HSE06 on r2SCAN geometries predicts that the recoil ejection of InBr from the surface of clean amorphous InGaZnO4 after replacing O with 2 Br at 3.4 nm⁻² (kick along the outward normal to the group InBr as a whole, which has 3 In-O and 2 In-Br bonds to the surface and whose In lies 1.86 Å below the highest atom, 1.16 nm² cell at 0 K) (remark: not checked against measurements; a learned potential made the glass) has a frozen-atom removal energy (to take neutral InBr far away with every atom frozen) of 6.70 eV.